formula & space group & case & method & remark & result \\
\hline
monoclinic Al$_{3}$GaNAs$_{3}$ & Cm, No. 8 & - & GFN1-xTB (tight binding) & - & mixing enthalpy with respect to I-42m Ga$_{4}$NAs$_{3}$ and I-42m Al$_{4}$NAs$_{3}$ -30.61 meV/atom \\
orthorhombic Y$_{3}$TlZnAs$_{2}$P$_{2}$ & Cmm2, No. 35 & - & PET-OMat-S (machine-learned potential) & - & formation enthalpy -0.8 eV/atom \\
rhombohedral Hf$_{3}$Si$_{3}$N$_{8}$ & R3, No. 146 & Ge-for-N substitution (next to 2 Si), 1 in 16 & MACE-MPA-0+D3(BJ) (machine-learned potential) & - & substitution energy E$_{sub}$ 3.9 eV \\
HfRe2 & P63/mmc & (10-10) surface, 9.0 Å film & r2SCAN meta-GGA & - & work function φ 4.0 eV \\
rutile GeO$_{2}$ (001) & - & 8.7 Å film & DFT (PBEsol) & - & E$_{vac}$ − E$_{CBM}$ 6.4 eV \\
cubic YCu$_{2}$Er & Fm-3m, No. 225 & - & r2SCAN meta-GGA & - & formation enthalpy -0.4 eV/atom \\
tetragonal VF$_{2}$ (001) & P4$_{2}$/mnm, No. 136 & 6.6 Å film & LDA+U & - & magnetization M 1.0 Bohr magnetons per atom \\
CaCl2 & Fm-3m & (111) surface, 11.5 Å film & HSE06@PBE & - & valence band maximum below the vacuum level 8.3 eV \\
trigonal InGa$_{3}$Al$_{2}$N$_{6}$ & P3m1, No. 156 & C-for-N substitution (site 3 of 6), 1 in 18 & PW91 & doubtful: the moment doesn't fit the electron count, so bands are partly filled on this k-mesh & calculated widest gap in the density of states around E$_{F}$ 0.671 eV; calculated HOMO-LUMO energy gap ΔE$_{HL}$ 0.000 eV \\
orthorhombic NbIrSi (100) & Pnma, No. 62 & 12.8 Å film & DFT (PBEsol) & - & mean nearest-neighbour (NN) spacing 2.471 Å; vertical distance between the film's topmost and bottommost nuclei 12.46 Å; min. internuclear distance 2.357 Å \\
Rb2K3Cl5 & C2/m & (010) surface, 10.7 Å film & DFT (PBEsol) & - & calculated VBM–CBM gap 4.3 eV \\
rhombohedral YScAl$_{2}$O$_{6}$ & R32, No. 155 & - & RPBE & - & average volume per atom 10 Å³ per atom \\